Computed values

| formula | space group | case | theory | remark | result | measured |
|---|---|---|---|---|---|---|
| CdZn₃Se₃Te | No. 160 | - | r2SCAN | doubtful | average lattice thermal conductivity at 300 K 7.010 W m⁻¹ K⁻¹; κL (⊥ c, 300 K) 7.119 W m⁻¹ K⁻¹; κL along the c axis at 300 K 6.793 W m⁻¹ K⁻¹; mean phonon thermal conductivity κph at 300 K, excluding phonon-isotope scattering 7.203 W m⁻¹ K⁻¹ | - |
| Mg₃ZnS₂Te₂ | No. 25 | - | PBEsol+D3(BJ) | - | computed minimum direct band gap 1.644 eV | - |
| GaAl3As2P2 | P3m1 | - | MS-B86bl | - | cell volume per atom 22.1 Å³ per atom | - |
| Zr2Ni2GeSi | P4mm | - | PBEsol | - | softest optical mode frequency at q = 0 (negative if unstable) 127.8 cm-1; e-ph resistivity at 300 K (I ∥ ab) 24.55 micro-ohm cm; phonon-limited resistivity along the c axis at 300 K 46.96 micro-ohm cm; dimensionless electron–phonon coupling λel-ph 0.213; electronic MFP λe (T = 300 K) 7.479 nm | - |
| K₂Sn₂TeSe₅ | No. 1 | - | MACE-MPA-0 (machine-learned potential) | - | Voigt–Reuss–Hill shear modulus 5.71 GPa; E_VRH 15.17 GPa; Poisson's ratio (Voigt–Reuss–Hill average) 0.329; polycrystalline P-wave velocity 2.363 km s⁻¹; polycrystalline shear wave velocity 1.193 km s⁻¹; θD from elastic constants 122.1 K | - |
| Ba₂Cu₂STeSe | No. 8 | +1% biaxial strain in the (001) plane | HSE06 | without LO-TO splitting | highest phonon wavenumber at q = 0 (without LO–TO splitting) 251 cm-1 | - |
| Rb2CaCl2I2 | I4/mmm | +2% biaxial strain in the (001) plane | PET-MAD-S 1.6 (machine-learned potential) | - | cell volume per atom 39.7 Å³ per atom | - |
| Sr2TaNO3 | Cmcm | - | SCAN | doubtful: it includes the strain energy of another functional's geometry | heat of formation -2.83 eV atom⁻¹ | - |
| Nb₂S₅ | No. 43 | - | PBEsol | - | heat of formation -0.63 eV atom⁻¹ | - |
| double perovskite MgLa₂TiO₆ | - | - | PBEsol | - | heat of formation -3.35 eV atom⁻¹ | - |
| ZrS₂ | No. 11 | - | revTPSS | - | computed band gap Eg 1.06 eV | ZrS2 (phase not stated): band gap = 1.68 eV (single crystal, 298 K, indirect, E perpendicular to c, optical transmission) |
| Ca2Mg2AgAu3Zn2 | C2 | - | BEEF-vdW | - | cell volume per atom 22.3 Å³ per atom | - |